First-principles data

Hf4NbCN4 in R3m, #160, neutral Hf vacancy defect (VHf) (site 2 of 4), 30-atom cell by r²SCAN => mean outward shift of the defect site's first shell of neighbours 0.087 Å, largest shift of a host atom 0.197 Å
Sr2ZnPBi in P21/m, (010) surface, 6.7 Å film by r2SCAN+SOC => ionization potential 3.79 eV
Co4SiGe in Pmn21 by MVS => density of states within about 0.4 eV of the Fermi level 0.892 states/eV per atom, spin polarisation near the Fermi level -59.70 %, largest spin moment on one atom 1.162 μB
rutile GeO2 in P42/mnm by PBEsol => formation energy -1.76 eV per atom [experimental value: formation enthalpy = -580 kJ/mol (α, tetragonal)]
RbGdTe4 in P4/nbm, #125, Zr-on-Gd substitution (ZrGd), 1 in 4 by SevenNet-0+D3(BJ) (machine-learned potential) => substitution energy 1.02 eV
SrLaPt2P2 in P-3m1, #164 by PBEsol => volume 21.0 Å³ per atom
copper(II) sulfate, neutral O vacancy defect (VO) (2-fold site) in a sheet, 24-atom cell, from the pure elements by MACE-MPA-0 (machine-learned potential) => formation energy 2.36 eV
Nb5Mo in Cmmm, #65 by r²SCAN => density of states within about 0.4 eV of the Fermi level 1.149 states/eV per atom
ordered Sn0.125Ge0.75Si0.125 in R3, #146, neutral Ge-on-Sn antisite defect (GeSn), 32-atom cell, from the pure elements by r²SCAN => formation energy -0.06 eV
MgZn2S2Te in P3m1, #156 by r²SCAN => lattice constant a 4.059 Å, lattice constant c 9.896 Å
In2Ga3Al2N7 in Cm, C substituting for N (next to 3 Al and 1 Ga), 1 in 21 by PBEsol => calculated widest gap near the Fermi level 0.947 eV, calculated gap between filled and empty levels 0.000 eV
Y8ZnTe4Se3 in R-3m, #166, neutral Te-on-Y antisite defect (TeY) (next to 3 Se and 3 Te), 32-atom cell by HISS => density of states within about 0.4 eV of the Fermi level 0.252 states/eV per atom
K3ScTa2O9 in P-3m1, W substituting for Ta, 25% W by HSE12s => density of states within about 0.4 eV of the Fermi level 0.405 states/eV per atom
ordered Hf0.5Zr0.5N in P-6m2, #187, C-on-N substitution (CN), 25% C by PBEsol => density of states within about 0.4 eV of the Fermi level 0.259 states/eV per atom
MgCo in Fd-3m, neutral Co-on-Mg antisite, 24-atom cell, Co-rich by r²SCAN (remark: doubtful: the cells may differ in a second way, such as a distortion that only some of them made, so their differences needn't come from the stated change) => formation energy 0.37 eV
RuCo4NiCu2 in Immm by r²SCAN => density 9.411 g/cm³, mean distance to the nearest neighbour 2.497 Å, lattice constant a 4.995 Å, lattice constant b 5.011 Å, lattice constant c 7.368 Å, mean distance from Ni to its 12 nearest neighbours 2.536 Å
Zr2TaGe2 in P4/mbm, #127 by MS-PBEl => density of states within about 0.2 eV of the Fermi level 0.421 states/eV per atom
In4BiTe3 in I4/mmm, #139, neutral Te-on-Bi antisite defect (TeBi), 32-atom cell, from the pure elements by r²SCAN => formation energy -0.68 eV
Ti2Sn2SSe7 in P1, #1, neutral Sn vacancy defect (VSn) (next to 6 Se), 36-atom cell, from the pure elements by rVV10 => formation energy 2.00 eV
Sc2Se in P-3m1, #164 by HSE06 => density of states within about 0.4 eV of the Fermi level 0.860 states/eV per atom
Zr2N2O in I4/mmm, #139, neutral N self-interstitial (N_i), 25-atom cell, from the pure elements by HSE06 (remark: doubtful: it includes the strain energy of another functional's geometry) => formation energy 2.80 eV
Y3Ru2Au (110) in P4/mmm, #123, 9.6 Å film by r2SCAN+D3(BJ)+SOC => surface energy 1.78 J/m²
Ga7AlP4As4 in R3m by PET-OMat-S (machine-learned potential) => formation energy -0.39 eV per atom
NbPtCu in P-6m2, (11-20) surface, 4.3 Å film by LDA => density of states within about 0.2 eV of the Fermi level 1.030 states/eV per atom
Pd5In2Ge (100) in Pbam, #55, 14.0 Å film by r²SCAN => work function 4.39 eV
Ca4InSnGe4 in P4/m, #83 by SevenNet-l3i5 (machine-learned potential) => shear modulus (Hill average) 18.09 GPa, Young's modulus (Hill average) 47.74 GPa, elastic constant C11 63.99 GPa, elastic constant C12 41.37 GPa, elastic constant C13 27.95 GPa, elastic constant C33 75.11 GPa
Mg2Ni3P in P63/mmc, #194 by PBEsol => volume 12.5 Å³ per atom
MgGaAlO4 in C2/m, #12, neutral Ga vacancy defect (VGa), 42-atom cell by TASK => net spin moment of the cell 3 μB, largest spin moment on one atom 0.580 μB
Bi2VSbO8 in I-4, #82 by r²SCAN => bulk modulus 135 GPa
TiPd3 in I4/mmm, (100) surface, 5.8 Å film by EAM (force field) => surface energy 1.56 J/m²
Au2SiTe4, (101) film, about 10 Å thick (on the ordered crystal's own axes), with S for the outermost Te by MVS => density of states within about 0.2 eV of the Fermi level 0.488 states/eV per atom
ZnIn3AsSe4 in P1, #1, neutral Ar interstitial defect (Ar_i), 36-atom cell by HSE06 => largest shift of a host atom 1.436 Å